First-principles data

According to r²SCAN, Ba2Ca7Se3Te6 (Cm) has a directional harmonic mean hole mass ⟨1/mh*⟩⁻¹ of 0.417 mₑ and a Ca3SeTe2–Ba3SeTe2 mixing energy (P-3m1 endmembers as reference) of 38.01 meV atom⁻¹.
At the DFT-LDA level, Ga2Mg2S2Se3 (#164) shows a directional harmonic mean hole mass ⟨1/mh*⟩⁻¹ of 0.466 mₑ.
According to PBEsol+D3, a two-dimensional (2D) nanosheet of O7SeTe2 (#31) (2 layers) has a directional harmonic mean hole mass ⟨1/mh*⟩⁻¹ of 1.323 mₑ.
At the GGA-PBEsol level, S3SnSr2 (#15) (remark: doubtful) shows a directional harmonic mean hole mass ⟨1/mh*⟩⁻¹ of 0.476 mₑ.
According to rVV10, a two-dimensional (2D) nanosheet of Br6CdMn2 (#162) (1 layer) (remark: doubtful) has a directional harmonic mean hole mass ⟨1/mh*⟩⁻¹ of 1.047 mₑ.
According to HSE, ordered Mg0.5Zn0.5Ga2Se3Te (#5) has a directional harmonic mean hole mass ⟨1/mh*⟩⁻¹ of 0.380 mₑ and a MgGa2Se3Te–ZnGa2Se3Te mixing energy (C2 endmembers as reference) of 15.84 meV atom⁻¹.
According to GFN1-xTB (tight binding), BeCl4Cu2 (#121) (remark: doubtful) has a directional harmonic mean hole mass ⟨1/mh*⟩⁻¹ of 4.201 mₑ.
At the GAM level, ordered Cd0.6Zn0.4Te (#8) shows a directional harmonic mean hole mass ⟨1/mh*⟩⁻¹ of 0.163 mₑ.
According to rev-vdW-DF2, ordered AuN2Te0.5Se0.5 (#1) has a directional harmonic mean hole mass ⟨1/mh*⟩⁻¹ of 1.800 mₑ, a Hill-averaged shear modulus GH of 3.56 GPa, an isotropic Young's modulus in the Voigt–Reuss–Hill (VRH) scheme of 9.38 GPa, a largest normal-mode wavenumber at the simulation cell's Brillouin-zone center of 2412 cm-1, an AuN2Te–AuN2Se mixing energy (P-1 endmembers as reference) of 1.139 meV atom⁻¹ and a Poisson's ratio (Hill) of 0.318.
At the TM level, MgSiTe4Tl2 (#121) shows a directional harmonic mean hole mass ⟨1/mh*⟩⁻¹ of 0.539 mₑ.
At the SG4 level, Ba3TaN3 (Cmcm) shows a directional harmonic mean hole mass ⟨1/mh*⟩⁻¹ of 0.699 mₑ.
According to BEEF-vdW, ordered Al2Sn0.5Ge0.5Te (#82) has a directional harmonic mean hole mass ⟨1/mh*⟩⁻¹ of 0.178 mₑ and an Al2GeTe–Al2SnTe mixing energy (I-42d endmembers as reference) of 6.630 meV atom⁻¹.
According to rev-vdW-DF2, a two-dimensional (2D) nanosheet of BiSbSeTe2 (#160) (2 layers) has a directional harmonic mean hole mass ⟨1/mh*⟩⁻¹ of 1.346 mₑ.
According to v2-sregTM, InGaAlP3 (Cc) has a directional harmonic mean hole mass ⟨1/mh*⟩⁻¹ of 0.273 mₑ.
According to r²SCAN+D4, a sheet of SiSe (Cmc21) (1 layer) has a directional harmonic mean hole mass ⟨1/mh*⟩⁻¹ of 0.965 mₑ.
At the GGA-PBEsol level, Ti2Pd2GaSb (I-42d) shows a directional harmonic mean hole mass ⟨1/mh*⟩⁻¹ of 1.012 mₑ.
According to r²SCAN, Sr12Si3GeO4 (Pm) has a directional harmonic mean hole mass ⟨1/mh*⟩⁻¹ of 0.205 mₑ and a Sr3SiO–Sr3GeO mixing energy (Pnma endmembers as reference) of 0.016 meV atom⁻¹.
At the GGA-PBEsol level, diindium trioxide (#12) shows a directional harmonic mean hole mass ⟨1/mh*⟩⁻¹ of 1.179 mₑ.
At the SCAN level, K3NbO2S2 (#42) shows a directional harmonic mean hole mass ⟨1/mh*⟩⁻¹ of 2.151 mₑ.
At the rev-vdW-DF2 level, a two-dimensional (2D) nanosheet of Hf3S2Se2Te2 (#5) (1 layer) shows a directional harmonic mean hole mass ⟨1/mh*⟩⁻¹ of 0.186 mₑ.
At the HSE level, Al2MgS2Se2 (#1) (remark: doubtful) shows a directional harmonic mean hole mass ⟨1/mh*⟩⁻¹ of 1.460 mₑ.
At the DFT-LDA level, I4OS3Zr2 (#1) (remark: doubtful) shows a directional harmonic mean hole mass ⟨1/mh*⟩⁻¹ of 2.632 mₑ.
At the vdW-DF-cx level, FrInO2 (I-42d) shows a directional harmonic mean hole mass ⟨1/mh*⟩⁻¹ of 3.317 mₑ.
According to GGA-PBEsol, N2STe2Y4 (#12) has a directional harmonic mean hole mass ⟨1/mh*⟩⁻¹ of 0.323 mₑ, a Hill-averaged shear modulus GH of 33.32 GPa, an isotropic Young's modulus in the Voigt–Reuss–Hill (VRH) scheme of 85.42 GPa, a Poisson's ratio (Hill) of 0.282 and a speed of sound (longitudinal, polycrystalline) of 4.548 km/s.